First-principles data

Task: estimate the r2SCAN meta-GGA result for Sn2V (P6222, no. 180).
Answer: bulk modulus 101 GPa

Task: estimate the HSE06 hybrid DFT result for the point defect Ge_i (q = 0) in AuBaGe (P63/mmc, no. 194) (24-atom cell).
Answer: density of electronic states g(E) within roughly 0.4 eV on either side of the Fermi level 0.361 states/eV per atom

Task: estimate the r2SCAN meta-GGA result for the point defect v_B (q = 0) in vanadium monoboride (VB) (Pnma, no. 62) (32-atom cell).
Answer: largest atomic shift in the host crystal 0.056 Å

Task: estimate the DFT (PBEsol) result for vanadium on the tantalum site in Ta2Sr3O7 (I4/mmm, no. 139) (1 in 4).
Answer: density of electronic states g(E) within roughly 0.4 eV on either side of the Fermi level 0.206 states/eV per atom, spin polarization near the Fermi level 3.16 %, net magnetic moment of the simulation cell (spin only) 2.332 Bohr magnetons and largest single-site spin moment (m_max) 1.602 Bohr magnetons

Q: What does BEEF-vdW give for the point defect Ni_V in wakefieldite (yttrium orthovanadate) (1 in 8)?
A: The net magnetic moment of the simulation cell (spin only) is 1 Bohr magnetons and the largest single-site spin moment (m_max) is 0.518 Bohr magnetons.

Task: estimate the WC result for a (001)-oriented film of zirconia (ZrO2) (about 8 Å thick, with Se for the outermost O).
Answer: ionisation energy 5.91 eV

Q: What does DFT-LDA give for Ni2Ti2GeSi (Pmc21, no. 26)?
A: The density of electronic states g(E) within roughly 0.4 eV on either side of the Fermi level is 0.558 states/eV per atom.

Task: estimate the r2SCAN meta-GGA result for a neutral Pt vacancy (site 2 of 4) in CaLa3Pt8 (R3m) (48-atom cell, from the pure elements).
Answer: formation energy 2.53 eV

Q: What does HSE06+D3(BJ) give for a 2D form of IrSF (P3m1, no. 156) (1 layer) (remark: doubtful)?
A: The ionisation energy is 6.60 eV.

Task: estimate the PET-MAD-S 1.6 (machine-learned potential) result for K substituting for Rb in Rb2Pt3Se4 (Fmmm) (1 in 8).
Answer: substitution energy 0.20 eV

Q: What does AM05 give for W4Ti3(010) (Fmm2, no. 42) (11.3 Å film)?
A: The density of electronic states g(E) within roughly 0.2 eV on either side of the Fermi level is 1.251 states/eV per atom.

Q: What does r2SCAN+D3(BJ)-ATM give for a neutral Ag vacancy (site 3 of 4) in Ag4CuIn3 (P3m1) (32-atom cell)?
A: The density of electronic states g(E) within roughly 0.4 eV on either side of the Fermi level is 0.288 states/eV per atom.

Q: What does r2SCAN meta-GGA give for Ru2MoNb3(010) (Cmmm, no. 65) (13.4 Å film)?
A: The mean nearest-neighbour (NN) spacing is 2.692 Å, the geometric slab thickness excluding atomic radii is 11.28 Å and the minimum nearest-neighbour distance is 2.596 Å.

Q: What does r2SCAN meta-GGA give for RuTaTi4(010) (C2/m, no. 12) (4.5 Å film)?
A: The mean nearest-neighbour (NN) spacing is 2.490 Å, the geometric slab thickness excluding atomic radii is 2.307 Å and the minimum nearest-neighbour distance is 2.393 Å.

Task: estimate the AM05 result for the point defect V_Ca (q = 0) in Cu4AgCa2As3 (P-4m2, no. 115) (30-atom cell, from the pure elements) (remark: doubtful: it includes the strain energy of another functional's geometry).
Answer: formation energy 3.73 eV

Task: estimate the DSH result for the point defect Au_Ag (site 2 of 2) in Ag5LaF8 (I-4m2, no. 119) (1 in 10).
Answer: theoretical largest energy gap near the Fermi level 4.437 eV and theoretical HOMO-LUMO gap 4.437 eV